[LDA] TiNiCu (I4mm): average DOS within approximately ±0.4 eV of the Fermi level = 0.503 states/eV per atom
[PBEsol] B20 manganese silicide, neutral manganese-on-silicon antisite (MnSi), 32-atom host supercell (remark: doubtful): average DOS within approximately ±0.4 eV of the Fermi level = 0.783 states/eV per atom, electron spin polarization in an energy window around E_F = -20.87 %, total spin magnetic moment of the cell = 12.21 Bohr magnetons, highest spin magnetic moment among all atomic sites = 1.138 Bohr magnetons
[LDA] tetragonal yttrium nickel borocarbide (YNi2B2C) (I4/mmm), copper on the nickel site (CuNi), dopant: Cu, 10%: average DOS within approximately ±0.4 eV of the Fermi level = 0.415 states/eV per atom
[PBEsol] CsCl-type ZrRu, palladium on the ruthenium site (PdRu), substitution level 1/16: average DOS within approximately ±0.4 eV of the Fermi level = 0.429 states/eV per atom
[PBE] cubic copper (Cu) (Fm-3m), substitutional silver impurity (AgCu), dopant: Ag, 3.7% (remark: doubtful: the k-mesh, or the interpolation on it, may be too coarse): average DOS within approximately ±0.4 eV of the Fermi level = 0.296 states/eV per atom
[WC] cubic gold (Au) (Fm-3m), substitutional silver impurity (AgAu), substitution level 1/27 (remark: doubtful): average DOS within approximately ±0.4 eV of the Fermi level = 0.343 states/eV per atom
[r²SCAN] orthorhombic TiTaW (Imma), neutral tungsten-on-tantalum antisite (WTa), 36-atom host supercell: average DOS within approximately ±0.4 eV of the Fermi level = 0.684 states/eV per atom
[PBEsol] Si5C (C2/m), neutral Si vacancy (site 3 of 5), 24-atom cell: average DOS within approximately ±0.4 eV of the Fermi level = 0.232 states/eV per atom
[r²SCAN+rVV10] Si3C2Ge (Imm2), N substituting for C, 25% N: average DOS within approximately ±0.4 eV of the Fermi level = 0.139 states/eV per atom
[r²SCAN] ThP2 (Pnma): average DOS within approximately ±0.4 eV of the Fermi level = 0.164 states/eV per atom
[LDA] tetragonal WMoCuAl5 (P4/mmm): average DOS within approximately ±0.4 eV of the Fermi level = 0.169 states/eV per atom
[r²SCAN] tetragonal CoNiSi4 (P4/mmm), -1% biaxial strain in the (001) plane: average DOS within approximately ±0.4 eV of the Fermi level = 0.167 states/eV per atom
[PBEsol] CaHgGeSb2 (P-6m2), Sc substituting for Ca, 1 in 6: average DOS within approximately ±0.4 eV of the Fermi level = 0.462 states/eV per atom
[rev-vdW-DF2] trigonal WPtS3Te (P3m1), indium on the tungsten site (InW), substitution level 1/4: average DOS within approximately ±0.4 eV of the Fermi level = 0.677 states/eV per atom
[LDA] Pd2Te2SeS (P3m1): average DOS within approximately ±0.4 eV of the Fermi level = 0.466 states/eV per atom
[PBEsol] orthorhombic Si4C3Ge (Amm2), antimony on the germanium site (SbGe), substitution level 1/4: average DOS within approximately ±0.4 eV of the Fermi level = 0.108 states/eV per atom